When NbCuGe [I4/mmm] is calculated with r²SCAN, the volume-specific absorption cross-section σ_abs/V of a small sphere in H₂O (400–700 nm) is 13 μm²/μm³ and the volume-specific absorption cross-section σ_abs/V of a small sphere in H₂O (700–1350 nm) is 4.8 μm²/μm³. When scandium zirconium antimonide (ScZr3Sb2) [I4mm, no. 107] is calculated with r²SCAN, the volume-specific absorption cross-section σ_abs/V of a small sphere in H₂O (400–700 nm) is 18 μm²/μm³ and the volume-specific absorption cross-section σ_abs/V of a small sphere in H₂O (700–1350 nm) is 5.6 μm²/μm³. We ran r²SCAN on intermetallic Sc4RhPt2 [R-3m, no. 166] and found that its volume-specific absorption cross-section σ_abs/V of a small sphere in H₂O (400–700 nm) is 22 μm²/μm³ and its volume-specific absorption cross-section σ_abs/V of a small sphere in H₂O (700–1350 nm) is 5.2 μm²/μm³. When calcium lanthanum bromide (CaLaBr4) [C2/c, no. 15] is calculated with r2SCAN+rVV10, the volume-specific absorption cross-section σ_abs/V of a small sphere in H₂O (400–700 nm) is 10 μm²/μm³ and the volume-specific absorption cross-section σ_abs/V of a small sphere in H₂O (700–1350 nm) is 7.2 μm²/μm³. We ran r²SCAN on gadolinium iron boride (GdFe4B) [P6/mmm, no. 191] and found that its volume-specific absorption cross-section σ_abs/V of a small sphere in H₂O (400–700 nm) is 14 μm²/μm³ and its volume-specific absorption cross-section σ_abs/V of a small sphere in H₂O (700–1350 nm) is 4.7 μm²/μm³. When intermetallic Y3Zn4Sn4 [Immm, no. 71] is calculated with r²SCAN, the volume-specific absorption cross-section σ_abs/V of a small sphere in H₂O (400–700 nm) is 12 μm²/μm³ and the volume-specific absorption cross-section σ_abs/V of a small sphere in H₂O (700–1350 nm) is 4.5 μm²/μm³. When intermetallic YSc2Rh9 [R-3m, no. 166] is calculated with r²SCAN, the volume-specific absorption cross-section σ_abs/V of a small sphere in H₂O (400–700 nm) is 11 μm²/μm³ and the volume-specific absorption cross-section σ_abs/V of a small sphere in H₂O (700–1350 nm) is 3.0 μm²/μm³. We ran r²SCAN on intermetallic YNiCu [P-6m2, no. 187] and found that its volume-specific absorption cross-section σ_abs/V of a small sphere in H₂O (400–700 nm) is 16 μm²/μm³ and its volume-specific absorption cross-section σ_abs/V of a small sphere in H₂O (700–1350 nm) is 5.3 μm²/μm³. We ran r²SCAN on tantalum vanadium boride (Ta3V3B4) [Amm2, no. 38] and found that its volume-specific absorption cross-section σ_abs/V of a small sphere in H₂O (400–700 nm) is 12 μm²/μm³ and its volume-specific absorption cross-section σ_abs/V of a small sphere in H₂O (700–1350 nm) is 4.7 μm²/μm³. We ran r²SCAN on intermetallic Y2PdZn [P2_1/m, no. 11] and found that its volume-specific absorption cross-section σ_abs/V of a small sphere in H₂O (400–700 nm) is 29 μm²/μm³ and its volume-specific absorption cross-section σ_abs/V of a small sphere in H₂O (700–1350 nm) is 5.2 μm²/μm³. When Ni2ZnAl2 [P-3m1] is calculated with r²SCAN, the volume-specific absorption cross-section σ_abs/V of a small sphere in H₂O (400–700 nm) is 22 μm²/μm³ and the volume-specific absorption cross-section σ_abs/V of a small sphere in H₂O (700–1350 nm) is 6.5 μm²/μm³. We ran r²SCAN on barium calcium gallium silicide (BaCaGa2Si2) [P6_3/mmc, no. 194] and found that its volume-specific absorption cross-section σ_abs/V of a small sphere in H₂O (400–700 nm) is 11 μm²/μm³ and its volume-specific absorption cross-section σ_abs/V of a small sphere in H₂O (700–1350 nm) is 9.4 μm²/μm³.